PET-OMat-S (machine-learned potential) gives hexagonal C₂MoNb [P6̄m2] an energy relative to the P-62m order of -14.20 meV/atom.
r2SCAN meta-GGA predicts that Ba2PbBr3I3 [P-6] has an energy relative to the P-62m order of -2.472 meV/atom.